Simulation summary

| formula | symmetry | case | experimental value | theory | result |
|---|---|---|---|---|---|
| ZrTiCo2Sb2 | P-4m2 | - | - | WC | computed minimum direct band gap 1.125 eV |
| SbBiCl4I4 | Pmmm | lattice parameters set to SbNbCl4I4 values | - | DFT (PBEsol) | D(E) averaged from about 0.2 eV below to about 0.2 eV above EF 0.529 states/eV per atom |
| ZnGeO3 | C2/c | - | - | PBE+D3(BJ) | CBM effective mass 0.29 m_e |
| A-type Lu2O3 | - | - | Lu2O3 (Ia-3): Young's modulus = 178 GPa (ceramic); Lu2O3 (Mn2O3 type, Ia-3): shear modulus = 69.31 GPa (polycrystal, 293 K, 96% dense, resonance) | PET-OMat-S (machine-learned potential) | Hill-averaged shear modulus GH 46.06 GPa; Hill-averaged Young's modulus 125.9 GPa; elastic modulus C11 273.4 GPa; elastic modulus C12 155.9 GPa; elastic modulus C13 103.7 GPa; elastic modulus C33 191.3 GPa |